Simulation summary

At the transition-state theory on r2SCAN+rVV10 level, the reaction OH* + PhSH → SPh* + H2O (PhSH = benzenethiol) on methylated amorphous SiO2 (a model of SiOCH), with 2.8 Si-CH3 and 1.4 OH per nm² (1.45 nm² cell, gas at 10 Pa) (remark: this method missed its lab check on sticking probabilities; one patch of a glass that a learned potential made; the slab may have a lower form) shows an Arrhenius activation energy of the reaction from the adsorbed state at 250 °C of 1.76 eV, a log10 of the forward prefactor in s⁻¹ at 250 °C, with the adsorbed state as the initial state of 11.8, a log10 of the surface reaction rate constant relative to the adsorbed state, k in s⁻¹, T = 250 °C of -5.2, a log10 of the backward rate constant (s⁻¹) at 250 °C of 4.0 and a log10 of the reactive sticking coefficient at 250 °C of -15.6.
According to r2SCAN+rVV10, the reaction Zn* + F* + SiCl4(g) → ZnCl* + SiFCl3(g) at a top Zn atom (originally bonded to 5 F) on ZnF2(110) (1.65 nm² cell) (remark: not checked against measurements) has a reaction energy of ligand uptake of -0.80 eV.
At the ωB97M-V//r2SCAN+rVV10 level, the reaction HfH* + 3 F* → Hf vacancy + HfHF3(g) at a top Hf atom (originally bonded to 5 F and 1 O) on amorphous-phase HfO2, θ(F) = 6.7 nm⁻² (surface unit cell of 1.19 nm²) (remark: not checked against measurements; one patch of a glass that a learned potential made; the surface is metastable, as it has a lower form) shows an energy to desorb the etch product of 4.44 eV.
At the r2SCAN meta-GGA level, an In atom (bonded to 6 O; 3.44 Å from the defect) at interstitial H (charge +1; as a hydroxyl; nearest metals In at 2.4 Å, In at 2.5 Å, Ga at 2.6 Å, In at 2.8 Å and In at 3.0 Å) in amorphous mixed oxide of indium, gallium and zinc in the atomic proportions 2:1:1 (remark: such values missed their lab check, which had only other elements; a learned potential made the glass) shows a ¹¹⁵In nuclear quadrupole coupling constant (C_Q) of 317 MHz and an electric-field-gradient (EFG) asymmetry η of 0.54.
According to rev-vdW-DF2//r2SCAN+rVV10, butanethiol adsorbed on Co (0001), bare (0.84 nm² surface unit cell) (remark: this method missed its lab check on desorption) has an adsorption energy of the intact molecule, negative when bound of -1.40 eV.
At the DFT (PBEsol) level, RuAl (Pm-3m) (hydrostatic tensile loading) (remark: past the first instability in r2SCAN) shows a σ_hyd (tensile, mean linear strain 12%) of 34.8 GPa, a σ_hyd (tensile, mean linear strain 14%) of 35.6 GPa, a σ_hyd (tensile, mean linear strain 16%) of 35.7 GPa, a σ_hyd (tensile, mean linear strain 18%) of 35.2 GPa and a σ_hyd (tensile, mean linear strain 20%) of 34.3 GPa.
According to RPBE on r2SCAN+rVV10 geometries, the Pt(111)/wz-Al0.67Sc0.33N(0001)/Pt(111) heterostructure under short-circuit conditions (8 cation planes thick, ordered alloy with zigzag chains of the rarer cation, fcc Pt strained to fit the film, abrupt single-domain model, with 1/3 N removed and 1/3 O added for each outermost cation at its top interface, polarized toward the top interface) (remark: the same calculation in HSE06 missed its lab check) has a Schottky barrier for electrons ΦBn (P away from the contact) of 1.59 eV, a Schottky barrier for electrons ΦBn (P toward the contact) of 1.29 eV, a p-type Schottky barrier with polarisation pointing away from the interface of 1.29 eV and a p-type SBH (polarization into the interface) of 1.59 eV.
At the a collision-limit estimate on ωB97M(2)//PBE0-D3(BJ) level, the gas-phase reaction [SnI2]2 → 2 SnI2 (remark: not checked against measurements) shows a maximum possible log10 k∞ at 200 °C, k∞ in s⁻¹ of 7.1, a maximum possible log10 k∞ at 300 °C, k∞ in s⁻¹ of 9.2 and a maximum possible log10 k∞ at 400 °C, k∞ in s⁻¹ of 10.8.
According to ωB97X-D3(BJ), gaseous SiCl3(OMe)⁺ (doublet, cation of: trichloro(methoxy)silane) has a center-to-ligand d_min(Si–Cl) of 1.973 Å, a maximum Si–Cl distance (central atom to ligand) of 1.984 Å, a distance between the silicon and oxygen atoms of 1.788 Å, a smallest Cl–Si–Cl bond angle of 115 deg, a maximum Cl–Si–Cl valence angle of 117 deg and a Cl-Si-O bond angle (min.) of 98 deg.
According to LAK ΔSCF on r2SCAN geometries, an O atom (of a hydroxyl; neighbours In at 2.19 Å (which has 6 O), In at 2.21 Å (6 O), In at 2.44 Å (6 O); H at 0.966 Å; 0.97 Å from the defect) at interstitial H (charge +1; as a hydroxyl; nearest metals Zn at 2.3 Å, In at 2.6 Å, In at 2.7 Å, In at 2.7 Å and Zn at 3.0 Å) in amorphous In-Ga-Zn oxide (In:Ga:Zn = 5:1:3) (remark: a learned potential made the glass; without the cell's charged background, about 0.2 eV higher per unit of positive charge) has a core-electron binding energy shift ΔCEBE of O 1s from the O mean in the defect-free film of 1.90 eV.
At the ωB97M-V//ωB97X-D3(BJ) level, the splitting of the free CdS⁺ molecular ion into a singly charged cadmium cation and a neutral sulfur atom (remark: not checked against measurements) shows a D(0 K) of 1.79 eV.
At the PBE0-D3(BJ)/SMD//B3LYP-D4 level, Ge–Ge scission by F⁻ in aqueous media (germanium modeled as the GeH(GeH3)F–GeH3 cluster) (3 additional explicit H₂O, etchant at 1 mol L⁻¹, associative reaction path) (remark: this method missed its lab check; ωB97M-V's barriers for Ge and SiGe are far above those from measured etch rates) shows a Gibbs energy of activation at 25 °C taken as the largest increase from the reactants or any preceding minimum of 129.6 kJ mol⁻¹ and a base-10 logarithm of the per-bond Eyring rate in s⁻¹ at 25 °C and an etchant concentration of 1 mol L⁻¹ of -9.9.
At the rev-vdW-DF2 level, adsorbed Ta(NH3)Br3 on ε-TaN(10-11) (N termination) (remark: some starts fell apart, so it may be short-lived) shows a shortest interfacial Ta–N bond, adsorbate Ta to surface N of 2.09 Å, a shortest Ta(adsorbate)–Ta(surface) bond length of 2.61 Å, a shortest interfacial Br–Ta bond, adsorbate Br to surface Ta of 2.71 Å, a d_max(Ta-Br) within the adsorbate of 2.92 Å, a Ta-N bond length of the adsorbed species of 2.33 Å and a d_max(N-H) within the adsorbate of 1.03 Å.
At the r2SCAN meta-GGA level, YAlSi (Cmcm) (crystal structure from r2SCAN, cell edges a, c, b in order of increasing length) shows an average Fermi velocity of 7.43 ×10⁵ m/s.
At the rev-vdW-DF2 level, BHF* on Mo(321) (remark: this method missed its lab check) shows a formation energy taking BH3(g), HF(g) and H2(g) as reference states of -3.18 eV.
At the HSE06 on r2SCAN+rVV10 geometries level, polar orthorhombic (Pca21) ZrO2 with Ga on 6.25% of the cation sites and Nb on 6.25% of the cation sites (stress-free, one quasi-random Zr28Ga2Nb2O64 cell, uniform polarization reversal through the tetragonal structure) (remark: not checked against measurements) shows a switching barrier Eb of 17.2 meV per formula unit.